reaction SiIN(C(CH₃)(NCH₃))(CH₃)* → SiN(C(CH₃)(NCH₃))(CH₃)* + I* on Ni/Si-terminated NiSi(010) (axes b < a < c)
functional: RPBE//rev-vdW-DF2
activation barrier from the adsorbed reactant: 0.19 eV

the reaction CHCHCCHCHCHCO* → CHCHCHCCHCH* + CO* on Rh(100)
functional: rev-vdW-DF2
remark: this method missed its lab check
activation barrier from the adsorbed reactant: 0.88 eV

(CH₃)₂NNH₂* → N(CH₃)₂* + NH₂* on CH₂CHCH₂-precovered Ir(111) (2.9 CH₂CHCH₂/nm²), 1.03 nm² cell
functional: RPBE//rev-vdW-DF2
remark: the layer rearranges into a higher form than its reference, and a lower one may exist; the reactant is unbound in this method, so this means little
activation barrier from the adsorbed reactant: 0.40 eV

reaction MoCp(CO)2(NO)* → Mo(cyclo[CCHCHCHCH])(CO)2(NO)* + H* on Mo(110) precovered with 6.8 O per nm², 1.75 nm² cell
functional: r2SCAN+rVV10//rev-vdW-DF2
remark: the same calculation in rev-vdW-DF2 missed its lab check on clean surfaces' barriers; an adsorbed state may be short-lived; the barrier may be too high, as the path starts above the reactants' lowest state
activation barrier from the adsorbed reactant: 1.93 eV